DFT results

r²SCAN run on Zn₂ZrTiO₆ (C2/m, monoclinic) finished: average volume per atom = 12.4 Å^3/atom
GGA-PBE run on IrCo₂ (Immm, orthorhombic), under biaxial strain of +3% in the (010) plane finished: density of states N(E) averaged over approximately E_F ± 0.4 eV = 1.508 states/eV per atom, maximum local spin moment = 1.392 μB, energy difference ΔE with respect to the unstrained lattice = 23.01 meV atom⁻¹, half-trace of the in-plane stress tensor (compression negative) = 9.300 GPa